baddeleyite-type hafnium oxide, tantalum–strontium complex (Ta$_\text{Hf}$–Sr$_\text{Hf}$), charge 0, spin 1/2, about C1 symmetry, nucleus: Hf with 7 O at 2.03 to 2.23 Å, 3.09 Å from the atom with the most spin | PBEsol on HSE06 geometries | net unpaired spin inside the atomic Voronoi polyhedron -0.003 electrons